| Compound | Case | Functional | Remark | Ru 3d5/2 BE shift from the substrate signal [eV] |
|---|---|---|---|---|
| bare, unpassivated (110) RuAl | surface Ru atom (bonded to 6 Al and 4 Ru, and to Sn of the adsorbate; level with the adsorbate-free surface's top heavy atom) beside intact adsorbed SnCl4, coverage = 1.00/nm2 | RPBE ΔSCF on r2SCAN+rVV10 geometries | its lab check passed, but had no case like this; partly dissociated, with a bond stretched by over 18%; at best metastable, as a reacted form is lower | 0.07 |